{"formula": "HfZrTa2Se8", "sg": "C2/m", "xc": "PET-OMAD-S (machine-learned potential)", "remark": "doubtful: it includes the strain energy of another functional's geometry", "formation energy referenced to the P-3m1 phases of HfTaSe4 and ZrTaSe4 [meV/atom]": 0.305}